Computed values

InGa2AlSb3As (P1) by r²SCAN -> harmonic mean of the directional hole effective masses 0.105 m0, highest zone-center phonon frequency of the computed cell 321.1 cm-1, alloy formation enthalpy from the Cm parent compounds In3AlSb3As and Ga3AlSb3As 6.371 meV/atom
orthorhombic ordered CsPbCl2.5Br0.5 (Amm2, no. 38) by BEEF-vdW -> harmonic mean of the directional hole effective masses 0.311 m0
trigonal GaO3Si (P-31m, no. 162) by r²SCAN -> harmonic mean of the directional hole effective masses 0.606 m0
rhombohedral Mg2Pb3S5 (R-3m, no. 166) by r²SCAN -> harmonic mean of the directional hole effective masses 0.257 m0
rhombohedral AsOYZn (R-3m, no. 166) by PBEsol+U -> harmonic mean of the directional hole effective masses 0.306 m0
monoclinic K2Se4SnTh (P2/m, no. 10) by r²SCAN -> harmonic mean of the directional hole effective masses 0.578 m0
orthorhombic N3ScW (Pmc21, no. 26) by r²SCAN -> harmonic mean of the directional hole effective masses 0.962 m0
CsAu2Cl2I (P21/m) by GGA-PBEsol (remark: doubtful: two programs disagree under PBEsol) -> harmonic mean of the directional hole effective masses 1.546 m0
orthorhombic Cs2PdTe2 (Immm, no. 71) by mBEEF -> harmonic mean of the directional hole effective masses 0.878 m0
monoclinic ordered In0.5Ga0.5S0.75Se0.25 (Cm, no. 8) by r²SCAN -> harmonic mean of the directional hole effective masses 0.377 m0
KInS2 (R3m) by GGA-PBEsol (remark: doubtful) -> harmonic mean of the directional hole effective masses 0.797 m0
trigonal HKNaSb (P3m1, no. 156) by vdW-DF2 -> harmonic mean of the directional hole effective masses 0.681 m0, shear modulus (VRH average) 5.00 GPa, Hill-averaged Young's modulus 13.33 GPa, C11 31.27 GPa, C12 12.97 GPa
rhombohedral Br6PdSr (R-3, no. 148) by GLLB-SC (remark: doubtful) -> harmonic mean of the directional hole effective masses 5.473 m0
monoclinic AsIn2S3Sc (Cm, no. 8) by r²SCAN (remark: doubtful) -> harmonic mean of the directional hole effective masses 0.480 m0
tetragonal AsLa2NbO8 (I-4m2, no. 119) by HISS (remark: doubtful) -> harmonic mean of the directional hole effective masses 1.676 m0
TiAuIn (F-43m) by GGA-PBEsol -> harmonic mean of the directional hole effective masses 0.961 m0, shear modulus (VRH average) 46.39 GPa, Hill-averaged Young's modulus 123.2 GPa, C11 165.1 GPa, C12 96.72 GPa
hexagonal AsBGaN (P-6m2, no. 187) by r²SCAN+D3(BJ) -> harmonic mean of the directional hole effective masses 0.190 m0
tetragonal ordered Ba0.5Sr0.5F2 (P4/mmm, no. 123) by r²SCAN (remark: doubtful) -> harmonic mean of the directional hole effective masses 3.025 m0
monoclinic In2N4ScY (P2/m, no. 10) by optB86b-vdW (remark: doubtful) -> harmonic mean of the directional hole effective masses 0.429 m0
orthorhombic ordered Cd0.25Zn0.75Te0.75S0.25 (Amm2, no. 38) by GGA-PBEsol -> harmonic mean of the directional hole effective masses 0.194 m0, shear modulus (VRH average) 22.24 GPa, Hill-averaged Young's modulus 58.46 GPa, highest zone-center phonon frequency of the computed cell 271.8 cm-1, alloy formation enthalpy from the Amm2 parent compounds CdZn3S4 and CdZn3Te4 15.97 meV/atom, Poisson's ratio from the Hill-averaged bulk and shear moduli 0.315
monoclinic CaOS3Sb2 (Cm, no. 8) by r²SCAN -> harmonic mean of the directional hole effective masses 1.408 m0
Y2SnMoO8 (I-4) by mBJ (remark: doubtful) -> harmonic mean of the directional hole effective masses 3.856 m0
monoclinic ordered ZnAl0.5Ga0.5PO (Pc, no. 7) by GGA-PBEsol -> harmonic mean of the directional hole effective masses 0.925 m0, shear modulus (VRH average) 41.61 GPa, Hill-averaged Young's modulus 109.3 GPa, highest zone-center phonon frequency of the computed cell 622.3 cm-1, alloy formation enthalpy from the Pca21 parent compounds ZnGaPO and ZnAlPO 0.251 meV/atom, Poisson's ratio from the Hill-averaged bulk and shear moduli 0.314
orthorhombic BrCl3CsGeRb (Imm2, no. 44) by GGA-PBEsol -> harmonic mean of the directional hole effective masses 0.153 m0, highest zone-center phonon frequency of the computed cell 200.5 cm-1
Ba4SeTe3 (Cmmm) by r²SCAN -> harmonic mean of the directional hole effective masses 0.458 m0
monoclinic Ca3Pb2SnTe6 (C2/m, no. 12) by r²SCAN-L -> harmonic mean of the directional hole effective masses 0.138 m0, alloy formation enthalpy from the P4/mmm parent compounds CaSnTe2 and CaPbTe2 0.569 meV/atom
Ag2AsGaO4 (P-3m1) by r²SCAN (remark: doubtful) -> harmonic mean of the directional hole effective masses 2.730 m0
monoclinic CdCu2SSeSiTe2 (Cm, no. 8) by GGA-PBEsol (remark: doubtful: the gap is so narrow that the bands may be inverted) -> harmonic mean of the directional hole effective masses 0.207 m0
monoclinic Cl4La4S3Se (Pm, no. 6) by GGA-PBEsol -> harmonic mean of the directional hole effective masses 0.696 m0, shear modulus (VRH average) 32.40 GPa, Hill-averaged Young's modulus 84.42 GPa, highest zone-center phonon frequency of the computed cell 262.8 cm-1, alloy formation enthalpy from the Pnma parent compounds LaSeCl and LaSCl 3.181 meV/atom, Poisson's ratio from the Hill-averaged bulk and shear moduli 0.303
monoclinic Na3O6ScY2 (C2/m, no. 12) by r²SCAN+D3(BJ) (remark: doubtful) -> harmonic mean of the directional hole effective masses 1.127 m0
monoclinic Ba3SSe3Sr3Te2 (Cm, no. 8) by r²SCAN -> harmonic mean of the directional hole effective masses 0.514 m0, highest zone-center phonon frequency of the computed cell 186.8 cm-1, alloy formation enthalpy from the C2/m parent compounds Ba6SSe3Te2 and Sr6SSe3Te2 5.913 meV/atom
rhombohedral ordered Sc0.4In0.2Al0.4N (R-3m, no. 166) by SCAN -> harmonic mean of the directional hole effective masses 0.624 m0